When tetragonal CaIn2S4 (No. 97) is calculated with PET-MAD-S 1.6+D3(BJ) (machine-learned potential), the C44 is 13.00 GPa, the highest zone-center phonon frequency of the computed cell is 362.1 cm-1, the polycrystalline Poisson's ratio ν (Hill average) is 0.317, the polycrystalline longitudinal elastic wave velocity v_l is 3.935 km s⁻¹, the transverse elastic wave velocity in the polycrystal is 2.038 km s⁻¹ and the Debye temperature from elastic constants is 235.4 K.